DFT results

[transition-state theory on RPBE with r2SCAN+rVV10's prefactor] a single Co adatom on Ta(110) with Al in a quarter of its top layer (remark: not checked against measurements; the added element's arrangement is assumed; the prefactor is assumed, and may be tenfold off): per-path rate constant for adatom exchange with a surface atom at 25 °C = 0.00039 s⁻¹, per-path rate constant for adatom exchange with a surface atom at 100 °C = 0.69 s⁻¹, per-path rate constant for adatom exchange with a surface atom at 250 °C = 3500 s⁻¹, per-path rate constant for adatom exchange with a surface atom at 400 °C = 400000 s⁻¹
[binary-encounter-Bethe (BEB) theory on Hartree-Fock orbitals with an ωB97M-V threshold] gaseous V(SiH3)3, name: tris(silyl)vanadium (remark: not checked against measurements; Hartree-Fock's electronic state may differ from DFT's): total electron ionization cross section at 8 eV = 0.127 Å², total electron ionization cross section at 10 eV = 0.868 Å², total electron ionization cross section at 12 eV = 1.85 Å², total electron ionization cross section at 15 eV = 4.35 Å², total electron ionization cross section at 20 eV = 8.54 Å², total electron ionization cross section at 30 eV = 14.0 Å²
[B3LYP-D4/C-PCM with no outer waters] [Sn(C6H4O2)(H2O)2] (solvent: water), distorted seesaw, singlet, ligand bound by 2 phenolic O; ligand, in any protonation state: catecholate: maximum harmonic vibrational wavenumber = 3827 cm-1
[HSE06-D3(BJ)//r2SCAN+rVV10 with a CCSD(T) cluster correction] Si(110) surface with each topmost Si atom bonded to one H atom, etch step (*Si)(*SiH)2Si(OH) + H2O(g) + H2O(g) → (*Si)(*SiH)Si(OH)2 + *SiH2 + H2O(g) (H2O breaking the Si-Si chain bond, with a second H2O as the proton's relay), 1.25 nm² surface cell (remark: r2SCAN+rVV10 missed its lab check on barriers; a lower path may exist): barrier height ΔE‡ above the adsorbed pre-reaction complex = 2.67 eV, energy of the transition state with respect to the infinitely separated reactants = 1.95 eV, Ea,rev (from adsorbed products) = 1.98 eV